{"compound": "CuIn2Sn2", "space_group": "C2/c", "system": "-1.5% uniaxial strain along [010]", "method": "DFT-PBEsol", "remark": "doubtful", "uniaxial stress (tension positive) [GPa]": -1.544}
{"compound": "CdHgTe₂", "space_group": "P4̄m2, tetragonal", "system": "constrained to the HgZnTe₂ lattice", "method": "PBE+D3(BJ)", "remark": "doubtful: the gap is so narrow that the bands may be crossed or inverted", "computed band gap [eV]": 0.1}